We ran a search for surface states (r²SCAN) on Be2GaPN4 [Pc] and found that its calculated part of the energy gap E_g taken up by surface states is 2.59 eV, its calculated band gap narrowing due to occupied surface states is 0.33 eV and its calculated extension of empty surface states into the gap from the conduction band edge is 2.26 eV.
We ran a search for surface states (r²SCAN) on CdSiAs2 [Pna21] (face: (1 0 0)) and found that its calculated part of the energy gap E_g taken up by surface states is 0.05 eV, its calculated band gap narrowing due to occupied surface states is 0.00 eV and its calculated extension of empty surface states into the gap from the conduction band edge is 0.05 eV.